crystal & case & theory & remark & initial-state component of the Hf 4f7/2 binding energy shift with respect to the substrate line [eV] \\
\hline
monoclinic HfO$_{2}$ ($\bar{1}$11) surface after fluorination (18.3 × 10¹⁴ F atoms/cm²) & surface Hf atom (bonded to 4 F and 4 O; 2.2 Å below the adsorbate-free surface's top heavy atom) beside intact adsorbed SiH3(NiPr2), coverage 0.76 × 10¹⁴ cm⁻² & r2SCAN ΔSCF on r2SCAN+rVV10 geometries & its lab check passed, but had no case like this; the surface is metastable, as it has a lower form; a bond of the surface opens; less sure for a transition metal in a compound & 0.66 \\